transition-state theory on r2SCAN+rVV10 (no better than guessing on published processes) run on clean Ru(0001) vs. SiOCH modelled as methylated a-SiO₂ with 2.8 Si-CH₃/nm² and 1.4 OH/nm², initial uptake of bis(ethylcyclopentadienyl)ruthenium after the inhibitor 2,2,6,6-tetramethyl-3,5-heptanedione (enol) (100 Pa; a layer with a one-molecule gap in each cell wherever it stays), at 10 Pa precursor (remark: this method missed its lab check on sticking probabilities; first steps on ideal surfaces, not a film's selectivity; one patch of a glass that a learned potential made; the slab may have a lower form; this approach missed its lab check on selectivity; uptake on Ru(0001) is rough; uptake on SiOCH may be too high) finished: log10 of the ratio of the uptake rate on Ru(0001) to that on SiOCH at 250 °C = 18.6, log10 of the ratio of the uptake rate on Ru(0001) to that on SiOCH at 350 °C = 15.4